O3 adsorbed on a bare InAs(110) slab, coverage 0.64 per nm², reacted: split into O2 (on As and In) and O (on As and In), 1 O-O bond opened | ωB97M-V//r²SCAN+rVV10 (remark: the same calculation in r2SCAN+rVV10 missed its lab check; other products may be lower) | reactive adsorption energy from the gas (negative if exothermic): -4.86 eV
SiH3(NiPr2) on the unpassivated, Ti-terminated (111) surface of TiN, coverage 1.08 per nm², reacted: split into SiC6H14N (on Ti) and 3 × H (on Ti), 2 Si-H and 1 C-H bonds opened | rev-vdW-DF2 (remark: the same calculation in r2SCAN+rVV10 missed its lab check; other products may be lower) | reactive adsorption energy from the gas (negative if exothermic): -5.97 eV
NH2 adsorbed on 4H-SiC(000-1) with monolayer H termination of the top C atoms, coverage 1.02 per nm², reacted: NH3 (with H from the surface, unbound) | ωB97M-V//r²SCAN+rVV10 (remark: not checked against measurements; other products may be lower) | reactive adsorption energy from the gas (negative if exothermic): -0.55 eV
ZrCl4 on bare Si(111)-(2×2) featuring adatoms and rest atoms, coverage 0.65 per nm², reacted: split into ZrCl3 (on Si) and Cl (on Si), 1 Zr-Cl bond opened | HSE06-D3//r²SCAN+rVV10 (remark: the same calculation in r2SCAN+rVV10 missed its lab check; other products may be lower) | reactive adsorption energy from the gas (negative if exothermic): -2.05 eV